HISS run on CsRbH2S2 (Pm, no. 6), +1.5% isotropic strain within the (100) plane finished: computed smallest direct gap = 4.658 eV, energy relative to the unstrained cell = 0.805 meV/atom, mean in-plane stress, positive in tension = 0.291 GPa